First-principles data

RhCl(CO)₂ on Al/Rh-terminated RhAl(110) in the presence of preadsorbed hydrogen (11.9 × 10¹⁴ atoms/cm²) (lateral cell area: 1.01 nm²) was studied in r²SCAN+rVV10//rev-vdW-DF2 (remark: the same calculation in rev-vdW-DF2 missed its lab check on clean surfaces; an adsorbed state may be short-lived; it may split as it lands), where its change in E_ads with respect to the pristine surface (positive = less strongly bound) equals 0.46 eV.

A C atom (in C6H18HfN3; bonded to 3 H and N; one of 6 alike) of the adsorbed product of the step O-H* + Hf(NMe2)4 → O-Hf(NMe2)3* + HNMe2 on GaAs(110) surface with every topmost Ga capped by one OH and every topmost As by one H (at a coverage of 0.74/nm²) was studied in r²SCAN+rVV10 (remark: the surface is metastable, as it has a lower form; the product may have lower forms), where its internuclear distance of the carbon-hydrogen bond equals 1.10 Å, its internuclear distance of the carbon-nitrogen bond equals 1.45 Å and its height above the topmost non-hydrogen atom of the adsorbate-free surface equals 2.6 Å.